Simulation summary

Calculations on ordered Cd0.125Hg0.375Zn0.5Se (#156) (biaxial ε∥ = +0.8%, (10-10) plane) with DFT-HSE06 yield a computed band gap of 0.64 eV.

Calculations on C10H6B2F4N4 (#12) with r²SCAN+rVV10 yield an effective mass of electrons of 3.45 m_0.

With optB88-vdW+SOC, we obtain for MnNi3S4 (#215) a N(E) within ~0.2 eV of EF of 0.545 states/eV per atom.

Calculations on melonite (NiTe2) with PET-OMat-S (machine-learned potential) (remark: doubtful: it includes the strain energy of another functional's geometry) yield an E_form of -0.23 eV per atom. When it is measured, the formation enthalpy is -21 kcal/mol, or -0.304 eV/atom (298 K).

Calculations on RuAl2 (#225) with DFT-r2SCAN yield a density of 5.223 g/cm³, a ⟨dNN⟩ of 2.520 angstrom, a unit-cell parameter a of 5.820 angstrom and a mean distance d_avg of the 8 nearest atoms from the Ru site of 2.520 angstrom. In the lab, RuAl2 (Fddd) shows a density of 6.206 g/cm³ (X-ray).

With DFT-r2SCAN, we obtain for Co2Pt2PdNi (#99) (biaxial ε∥ = -1.5%, (001) plane) a N(E) within ~0.2 eV of EF of 0.874 states/eV per atom, a spin polarization near the Fermi level of -66.16 % and a largest single-site spin moment (m_max) of 2.195 Bohr magnetons.

Calculations on F (#64) with rev-vdW-DF2 yield a computed band gap of 2.83 eV.

With r²SCAN+rVV10, we obtain for CoAlCl6 (#15) a relative energy vs. C2 ordering of 1.605 meV atom⁻¹.

Calculations on HgZn6S7 (R3m) with Stillinger-Weber (force field) yield a cell volume per atom of 20.5 Å^3/atom.

With rev-vdW-DF2, we obtain for SnC2O4 (C2/c) (-1.5% biaxial strain in the (001) plane) an E_strained − E_unstrained of 1.234 meV atom⁻¹ and an avg. in-plane stress (+ = tension) of -0.719 GPa.

With GFN1-xTB (tight binding), we obtain for Ag7Cu (#12) a lowest zone-centre optic mode frequency (negative when imaginary) of 47.09 cm-1.

Calculations on ordered Mg0.5Hg0.5S0.25Se0.75 (#156) with PET-MAD-S 1.6 (machine-learned potential) (remark: without LO-TO splitting) yield a highest phonon wavenumber at q = 0 (without LO–TO splitting) of 352 cm-1.